Calculated properties

When ThNi2 [I41/amd] is calculated with r2SCAN, the theoretical density is 10.67 g/cm³, the E$_{compound}$ − E$_{competing}$ phases is 20 meV/atom, the energy of cohesion is 5.46 eV per atom and the total density of states (TDOS) at E$_{F}$ is 0.80 per eV per atom.
We ran r2SCAN on NaB4F13 [P1] and found that its theoretical density is 2.25 g/cm³, its E$_{compound}$ − E$_{competing}$ phases is 4 meV/atom and its energy of cohesion is 5.12 eV per atom.
When K1 La1 S2 [R$\bar{3}$m] is calculated with r2SCAN, the theoretical density is 3.45 g/cm³, the E$_{compound}$ − E$_{competing}$ phases is -127 meV/atom and the energy of cohesion is 4.87 eV per atom.
We ran r²SCAN+rVV10 on As2 Ba1 Mg4 Si1 [P6$_{3}$/mmc] and found that its theoretical density is 3.48 g/cm³, its E$_{compound}$ − E$_{competing}$ phases is 9 meV/atom and its energy of cohesion is 3.34 eV per atom.
When Ba2 Hf1 Se4 [Cmce] is calculated with r²SCAN+D3, the theoretical density is 5.93 g/cm³ and the E$_{compound}$ − E$_{competing}$ phases is 9 meV/atom.
When Fe1 Li1 O4 Ti1 [Cm] is calculated with r²SCAN+U, the theoretical density is 3.95 g/cm³ and the E$_{compound}$ − E$_{competing}$ phases is 96 meV/atom.
We ran r2SCAN on Li4Ba3Sn8 [C2/m] and found that its theoretical density is 5.39 g/cm³, its E$_{compound}$ − E$_{competing}$ phases is -6 meV/atom, its energy of cohesion is 3.16 eV per atom and its total density of states (TDOS) at E$_{F}$ is 0.14 per eV per atom.
When Cl2 Cs2 I2 Pb1 [I4/mmm] is calculated with r²SCAN+rVV10, the theoretical density is 4.42 g/cm³, the E$_{compound}$ − E$_{competing}$ phases is -7 meV/atom and the energy of cohesion is 3.14 eV per atom.
When Cu2 Ge2 Sr1 [I4/mmm] is calculated with r2SCAN, the theoretical density is 6.49 g/cm³, the E$_{compound}$ − E$_{competing}$ phases is -15 meV/atom, the energy of cohesion is 3.87 eV per atom and the total density of states (TDOS) at E$_{F}$ is 0.31 per eV per atom.
We ran r2SCAN on La3 O5 Rb1 [R3m] and found that its theoretical density is 5.86 g/cm³, its E$_{compound}$ − E$_{competing}$ phases is 49 meV/atom and its energy of cohesion is 6.23 eV per atom.
We ran r²SCAN+rVV10 on B1 F6 K3 [Fm$\bar{3}$m] and found that its theoretical density is 2.99 g/cm³, its E$_{compound}$ − E$_{competing}$ phases is 297 meV/atom and its energy of cohesion is 4.30 eV per atom.
We ran PBE on LaAuPb [F-43m] and found that its theoretical density is 10.11 g/cm³, its energy of cohesion is 4.16 eV per atom and its total density of states (TDOS) at E$_{F}$ is 0.02 per eV per atom.
We ran r2SCAN on Rb3MnH5 [I4/mcm] and found that its theoretical density is 2.79 g/cm³, its E$_{compound}$ − E$_{competing}$ phases is -16 meV/atom and its energy of cohesion is 2.14 eV per atom.
We ran r2SCAN on Re3OsN [P-3m1] and found that its theoretical density is 20.13 g/cm³, its E$_{compound}$ − E$_{competing}$ phases is 27 meV/atom and its total density of states (TDOS) at E$_{F}$ is 0.43 per eV per atom.
We ran r2SCAN on Ag2Se [C2/c] and found that its theoretical density is 7.97 g/cm³, its E$_{compound}$ − E$_{competing}$ phases is 25 meV/atom, its energy of cohesion is 2.86 eV per atom and its total density of states (TDOS) at E$_{F}$ is 0.02 per eV per atom. When Ag2Se (P212121) is measured, the cohesive energy is 2.91 eV per atom (heats of formation). When Ag2Se (α, orthorhombic, P212121) is measured, the density is 8.24 g/cm³ (X-ray).
When Cl6 Fe1 Zr1 [P$\bar{3}$1c] is calculated with r²SCAN+rVV10, the theoretical density is 3.05 g/cm³, the E$_{compound}$ − E$_{competing}$ phases is -11 meV/atom and the energy of cohesion is 4.14 eV per atom.
We ran r²SCAN+rVV10 on half-Heusler NaZnAs and found that its theoretical density is 4.50 g/cm³, its E$_{compound}$ − E$_{competing}$ phases is 149 meV/atom and its energy of cohesion is 2.34 eV per atom.
When As2 Ba1 Zn1 [Imm2] is calculated with r2SCAN, the theoretical density is 5.77 g/cm³, the E$_{compound}$ − E$_{competing}$ phases is 23 meV/atom and the energy of cohesion is 3.18 eV per atom.
When wolframite-type ScTaO$_{4}$ is calculated with r2SCAN, the theoretical density is 6.89 g/cm³, the E$_{compound}$ − E$_{competing}$ phases is -71 meV/atom and the energy of cohesion is 7.37 eV per atom.
We ran r²SCAN+rVV10 on Ag1 Br4 Fe1 [I$\bar{4}$] and found that its theoretical density is 4.41 g/cm³, its E$_{compound}$ − E$_{competing}$ phases is 2 meV/atom and its energy of cohesion is 2.93 eV per atom.
We ran r2SCAN on Cs3CuO3 [C2/m] and found that its theoretical density is 4.87 g/cm³, its E$_{compound}$ − E$_{competing}$ phases is 40 meV/atom and its energy of cohesion is 3.19 eV per atom.
We ran r2SCAN on Fe1 P1 Re1 [Pnma] and found that its theoretical density is 13.01 g/cm³, its E$_{compound}$ − E$_{competing}$ phases is 51 meV/atom, its energy of cohesion is 5.46 eV per atom and its total density of states (TDOS) at E$_{F}$ is 0.26 per eV per atom.
We ran r2SCAN on Ba1 Cr2 O8 Rb2 [R$\bar{3}$m] and found that its theoretical density is 4.16 g/cm³, its E$_{compound}$ − E$_{competing}$ phases is -14 meV/atom and its energy of cohesion is 4.92 eV per atom.
We ran r²SCAN+U on Co1 Ni1 O5 Sr3 [C2/c] and found that its theoretical density is 5.50 g/cm³ and its E$_{compound}$ − E$_{competing}$ phases is 41 meV/atom.
We ran r2SCAN on Eu1 Ge1 N1 [P4/nmm] and found that its theoretical density is 7.68 g/cm³, its E$_{compound}$ − E$_{competing}$ phases is 24 meV/atom, its energy of cohesion is 4.43 eV per atom and its total density of states (TDOS) at E$_{F}$ is 0.41 per eV per atom.
We ran r2SCAN on Li1 N1 O1 Si1 [Iba2] and found that its theoretical density is 2.74 g/cm³, its E$_{compound}$ − E$_{competing}$ phases is 20 meV/atom and its energy of cohesion is 5.49 eV per atom.
We ran r2SCAN on Sr2VN3 [C2/c] and found that its theoretical density is 4.62 g/cm³, its E$_{compound}$ − E$_{competing}$ phases is -206 meV/atom and its energy of cohesion is 5.13 eV per atom.
When Fe1 Mn3 Pt5 Zr1 [Pm] is calculated with r2SCAN, the theoretical density is 13.98 g/cm³, the energy of cohesion is 5.57 eV per atom and the total density of states (TDOS) at E$_{F}$ is 0.305 per eV per atom.
We ran r²SCAN+U on Ca2 Fe3 O8 [P$\bar{1}$] and found that its theoretical density is 3.97 g/cm³ and its E$_{compound}$ − E$_{competing}$ phases is 40 meV/atom.
When Al1 Cs2 F6 Y1 [R3m] is calculated with r2SCAN, the theoretical density is 3.00 g/cm³ and the energy of cohesion is 4.69 eV per atom.
We ran r2SCAN on YHfTaO6 [Pc] and found that its theoretical density is 8.40 g/cm³ and its energy of cohesion is 7.55 eV per atom.
We ran r2SCAN on As2 Cu1 Gd1 [I4/mmm] and found that its theoretical density is 8.08 g/cm³, its E$_{compound}$ − E$_{competing}$ phases is 15 meV/atom, its energy of cohesion is 4.32 eV per atom and its total density of states (TDOS) at E$_{F}$ is 0.20 per eV per atom.